Calculated properties

Sn$_{2}$InNi$_{3}$ (space group P6/mmm, #191), neutral tin vacancy, 36-atom cell, from the pure elements by HSE06 (remark: doubtful: it includes the strain energy of another functional's geometry) → defect formation energy 2.5 eV
Na$_{2}$HOBr (space group P2$_{1}$/m, #11), (010)-oriented surface, 3.7 Å film by HISS+SOC → calculated smallest direct gap 5.655 eV
Ti2WSeTe5 (space group Cm) by HSE12 → density of states within about 0.4 eV of the Fermi level 0.410 states/eV per atom
CoIrZr$_{2}$ (space group R-3m, #166), neutral iridium vacancy, 32-atom cell by r²SCAN → density of states within about 0.4 eV of the Fermi level 0.547 states/eV per atom, net spin moment of the cell 0.000 μB, largest spin moment on one atom 1.712 μB
MnB2GeO6 (space group R-3), Si substituting for B, 1 in 8 by MS-PBEl (remark: doubtful: it includes the strain energy of another functional's geometry) → substitution energy 1.7 eV
SnZrHf$_{2}$S$_{8}$ (space group Pm, #6) by r2SCAN+D3(BJ) → lattice constant a 8.617 Å, lattice constant b 3.638 Å, lattice constant c 8.690 Å, density 5.032 g/cm³, mean distance to the nearest neighbour 2.536 Å, β of the conventional cell 94.15 °
InPd$_{2}$Mg$_{3}$ (space group P4/mmm, #123), (110)-oriented surface, 4.4 Å film by PBEsol → surface energy 1.1 J/m2
Cd3Se2Te (space group Fdd2), (010) surface, 13.2 Å film by r²SCAN → electron affinity 4.3 eV
HfGe$_{6}$C$_{7}$ (space group Imm2, #44) by PBEsol → energy of formation 0.3 eV/atom
chalcopyrite CdGeAs2 (space group I-42d), Cr substituting for Ge, 25% Cr by MS2 → net spin moment of the cell 2 μB, largest spin moment on one atom 2.382 μB
BaAg2SnSe3Te (space group P1), Al substituting for Sn, 1 in 4 by r²SCAN (remark: doubtful) → substitution energy -1.1 eV
HgAg$_{2}$GeS$_{3}$Se (space group Cm, #8), (010)-oriented surface, 15.9 Å film by rMS-RPBEl (remark: doubtful: it includes the strain energy of another functional's geometry) → surface energy 0.1 J/m2
PtNiTa$_{4}$ (space group I422, #97) by vdW-DF-cx → volume 16 Å³/atom
Ag$_{3}$Au$_{2}$ (space group C2/m, #12) by PBEsol → volume 17 Å³/atom
PbLi$_{2}$Rb$_{2}$O$_{4}$ (space group C2/m, #12) by PBEsol → bulk modulus 62 GPa
AlGa$_{5}$N$_{5}$As (space group P3, #143), substitutional indium impurity at the gallium site (site 3 of 3), 20% In by r²SCAN → lattice constant a 5.815 Å, lattice constant c 5.477 Å, mean distance from the doped site to its 4 nearest neighbours 2.198 Å, change in volume per atom 4.965 %
CdHg3S2SeTe (space group Amm2) by r²SCAN → density 7.015 g/cm³, mean distance to the nearest neighbour 2.620 Å, lattice constant a 4.354 Å, lattice constant b 8.705 Å, lattice constant c 12.30 Å, mean distance from Cd to its 4 nearest neighbours 2.668 Å
LaNiO6I (space group P312) by PBEsol → elastic constant C44 57.91 GPa, largest spin moment on one atom 1.554 μB, Poisson's ratio (Hill average) 0.335, longitudinal speed of sound in a polycrystal 5.855 km/s, transverse speed of sound in a polycrystal 2.917 km/s, elastic Debye temperature 411.6 K
AuAl (space group Pnma), (100) surface, 6.2 Å film by r²SCAN → work function 4.4 eV
Y$_{3}$Ge$_{5}$ (space group P-62c, #190), substitutional lutetium impurity at the yttrium site, 1 in 12 by PBEsol → substitution energy 0.4 eV
Sn$_{3}$Nb$_{2}$ (space group Cmce, #64), (010)-oriented surface, 10.1 Å film by r²SCAN → work function 4.8 eV
CuCr5Se8 (space group I-4m2), Co substituting for Cr (4-fold site), 1 in 10 by PBEsol → lattice constant a 7.267 Å, lattice constant c 10.23 Å, mean distance from the doped site to its 4 nearest neighbours 2.302 Å, change in volume per atom -1.752 %
Ir$_{5}$Cr (space group P4/mmm, #123) by HISS → density of states within about 0.2 eV of the Fermi level 0.569 states/eV per atom
Ir$_{12}$Fe$_{3}$Mo (space group P4/mmm, #123) by HSE12 (remark: not the ground state) → density of states within about 0.4 eV of the Fermi level 0.440 states/eV per atom, spin polarisation near the Fermi level 16.15 %, largest spin moment on one atom 3.795 μB